DFT results

1. reaction SiH3CH3* → SiH2CH3* + H* on Si-terminated MnP-type RhSi(011) (axes b < a < c) precovered with 4.4 PF3 per nm², surface cell area 1.58 nm²: r²SCAN+rVV10//rev-vdW-DF2 (remark: the same calculation in rev-vdW-DF2 missed its lab check on clean surfaces' barriers; it binds differently on the clean surface; the top lies below the separated reactants or products) transition-state energy relative to that on the clean surface, both referenced to the gas phase 0.13 eV
2. O interstitial near the amorphous ZrO₂/amorphous SiO₂ interface, 0.4 Å from interface 1 on the a-ZrO₂ side, q = +2: 1 O + 1 Zr neighbours, q = -2: 1 Si + 1 Zr neighbours: r²SCAN (remark: one site in one model; one charge is only metastable; the glass itself may hold the carrier; includes a wider rearrangement of the stack; not converged with the cell's size; the same calculation in HSE06 missed its lab check) thermodynamic charge-state transition energy (+2/+1) measured from the valence band top of amorphous ZrO₂ -0.19 eV
3. monoclinic ZrO2 [P21/c], Cl on O's site next to Ga on Zr's site, charge -1, spin 1/2, on the O site with 3 Zr at a mean 2.09 Å, about C1 symmetry, nucleus: Zr with 7 O at 2.07 to 2.27 Å, 3.18 Å from the atom with the most spin: DD-PBE0 on HSE06 geometries (remark: hardly checked against measurements for such a metal; this charge is never the stable one; much of the isotropic part may be the PAW potential's error; the isotropic part is numerically unsure by about 3 MHz; the orbital term is left out, and may be large; the isotropic part lacks core polarization) ⁹¹Zr isotropic hyperfine coupling constant 33.8 MHz
4. 2H-AlN, Tc_Al, charge -1, spin 5/2, about C3v symmetry, nucleus: Al with 4 N at 1.89 Å, 5.05 Å from the atom with the most spin: HSE06 (remark: the isotropic part lacks core polarization) smallest-magnitude principal component of A(²⁷Al) 2.80 MHz, intermediate-magnitude principal value of the ²⁷Al hyperfine tensor 2.80 MHz, ²⁷Al principal hyperfine constant A_ii (largest in magnitude) 3.82 MHz
5. CH₃C(CH)O* dissociation to CH₃CCH* + O* on the CoSi₂(110) surface exposing both Co and Si: RPBE//rev-vdW-DF2 (remark: not checked against measurements) energy change of the surface reaction, each species adsorbed on its own -1.02 eV
6. GaAs [F4̄3m, #216], Zn substituting for Ga at the Ga-core Lomer edge dislocation, Burgers vector 1/2⟨110⟩, line along ⟨110⟩, glide plane (001), core structure: 5/7 ring, one defect per 16.0 Å of line: HSE06 on r²SCAN geometries (remark: the same calculation in r2SCAN missed its lab check in Si; may be much too strong, as the cell's other dislocations add to the shear; includes the potential of a charged line, which depends on the cell; the crystal between the cell's cores is strongly sheared) defect–dislocation binding energy for q = -1, positive for attraction 0.08 eV
7. amorphous SiO₂ surface carrying 4.1 × 10¹⁴ OH/cm², band of the N-C stretch of CH2 bonded to C and N (mixed with the N-C stretch of CH3 bonded to N; the highest in wavenumber of 3 such; one mode per cell) at the reacting site before the step O-H* + O-Hf(NEtMe)3* → (O)2Hf(NEtMe)2* + HNEtMe (earlier: Hf(NEtMe)4 binds at O-H and loses NEtMe as HNEtMe), cell area 1.5 nm²: rev-vdW-DF2 (remark: one small patch, and a learned potential made the glass) mean bond length ⟨r⟩ of the stretching bonds 1.464 angstrom
8. diamond-cubic Ge [Fd3̄m, #227], Ag_Ge: HSE06 (remark: an unsure finite-size correction; unreliable, as a larger cell changes the relaxation energy greatly; this method missed its lab check on levels) E_rel (e⁻ capture at q = 0) 0.15 eV